At the DFT-HSE06 level, a substitutional Pd impurity at the Rh site (PdRh) in IrRhNi$_{2}$ (space group I$\bar{4}$m2) (1 in 9) (remark: doubtful: it includes the strain energy of another functional's geometry) shows a substitution energy E$_{sub}$ of 0.5 eV.
At the vdW-DF-cx level, Pb substituting for Ti in Ti2GaN (space group P63/mmc) (1 in 16) (remark: doubtful: it includes the strain energy of another functional's geometry) shows a substitution energy E$_{sub}$ of 5.3 eV.
According to rev-vdW-DF2, W substituting for Hf in HfZrV4 (space group F-43m) (1 in 4) has a substitution energy E$_{sub}$ of 0.0 eV.
According to DFT-PBEsol, a substitutional Au impurity at the Cu site (AuCu) (site 2 of 2) in BaCu$_{3}$O$_{4}$ (space group Cmmm) (1 in 12) has a substitution energy E$_{sub}$ of 1.5 eV.
At the MACE-MPA-0 (machine-learned potential) level, a substitutional Co impurity at the Ni site (CoNi) (6-fold site) in La$_{7}$Ni$_{16}$ (space group Fmm2) (1 in 32) shows a substitution energy E$_{sub}$ of 0.5 eV.
According to r2SCAN+D3(BJ), a substitutional P impurity at the Sb site (PSb) in Bi$_{2}$Sb$_{2}$STe$_{5}$ (space group P$\bar{1}$) (1 in 6) has a substitution energy E$_{sub}$ of 0.9 eV.
According to r2SCAN+rVV10, Fe substituting for Pt in ZrPtSi (space group P63mc) (1 in 12) has a substitution energy E$_{sub}$ of 1.7 eV.
At the DFT-r2SCAN level, a substitutional Pt impurity at the Au site (PtAu) in Ca$_{2}$AuCu$_{3}$Ge$_{4}$ (space group P$\bar{4}$m2) (1 in 4) shows a substitution energy E$_{sub}$ of -1.0 eV.
At the DFT-HSE06 level, a substitutional Mo impurity at the Zn site (MoZn) in chalcopyrite ZnSnP$_{2}$ (1 in 8) (remark: doubtful: it includes the strain energy of another functional's geometry) shows a substitution energy E$_{sub}$ of 2.1 eV.
According to DFT-r2SCAN, a substitutional Ca impurity at the Pd site (CaPd) (site 2 of 2) in D022 Pd$_{3}$In (1 in 24) has a substitution energy E$_{sub}$ of -0.2 eV.
According to DFT-PBEsol, a substitutional Sb impurity at the Te site (SbTe) in a sheet of ZrTeS$_{4}$ (1 in 6) (remark: doubtful) has a substitution energy E$_{sub}$ of -0.5 eV.
At the MACE-MPA-0 (machine-learned potential) level, Co substituting for Cr in CrPt5P (space group P4/mmm) (1 in 4) shows a substitution energy E$_{sub}$ of 0.7 eV.
According to optPBE-vdW, a substitutional As impurity at the Sb site (AsSb) (8-fold site) in La$_{3}$TiSb$_{5}$ (space group P6$_{3}$/mcm) (1 in 20) (remark: doubtful: it includes the strain energy of another functional's geometry) has a substitution energy E$_{sub}$ of -0.2 eV.
At the rev-vdW-DF2 level, a substitutional Ta impurity at the Y site (TaY) (next to 3 As, 2 Bi and 1 Se) in Y$_{4}$BiAs$_{2}$Se (space group P2/m) (1 in 16) (remark: doubtful: it includes the strain energy of another functional's geometry) shows a substitution energy E$_{sub}$ of 3.7 eV.
At the DFT-HSE06 level, a substitutional vanadium impurity at the Nb site in LiNbTe$_{2}$ (space group P6$_{3}$/mmc) (1 in 8) (remark: doubtful: it includes the strain energy of another functional's geometry) shows a substitution energy E$_{sub}$ of 0.9 eV.
At the DFT-r2SCAN level, Sc substituting for V in YVO4 (space group I41/amd) (1 in 6) shows a substitution energy E$_{sub}$ of 4.8 eV.
According to DFT-HSE06, Bi substituting for Ca in CaTi2O4 (space group Cmcm) (1 in 6) has a substitution energy E$_{sub}$ of 7.0 eV.
According to PET-OMat-S (machine-learned potential), a substitutional In impurity at the Al site (InAl) in BaCaCuAl (space group R3m) (1 in 7) has a substitution energy E$_{sub}$ of -0.3 eV.
At the r2SCAN+D3(BJ)-ATM level, Cl substituting for O in KBa2BiO (space group P2/m) (1 in 6) shows a substitution energy E$_{sub}$ of 1.5 eV.
At the optB88-vdW level, a substitutional In impurity at the Mg site (InMg) in Mg$_{2}$Sn$_{2}$P$_{3}$As (space group C2) (1 in 12) (remark: doubtful: it includes the strain energy of another functional's geometry) shows a substitution energy E$_{sub}$ of 1.4 eV.
According to r2SCAN+SOC, a substitutional Pb impurity at the In site (PbIn) (site 1 of 2) in In$_{4}$GaAl$_{3}$Sb$_{8}$ (space group R3m) (1 in 8) (remark: doubtful: it includes the strain energy of another functional's geometry) has a substitution energy E$_{sub}$ of 1.2 eV.
At the r2SCAN+D3(BJ) level, In substituting for Al (site 3 of 6) in Al4As3Sb (space group Cm) (1 in 24) shows a substitution energy E$_{sub}$ of 0.3 eV.
According to DFT-PBEsol, uranium-site zirconium (Zr_U) in monoclinic Ru2 Si2 U1 (space group C2/m, no. 12) (1 in every 6 substituted) has a substitution energy E$_{sub}$ of -1.1 eV.
According to DFT-HSE06, a substitutional Cd impurity at the Al site (CdAl) (next to 1 C and 3 N) in Al$_{6}$C$_{3}$N$_{2}$ (space group R$\bar{3}$m) (1 in 18) has a substitution energy E$_{sub}$ of 3.5 eV.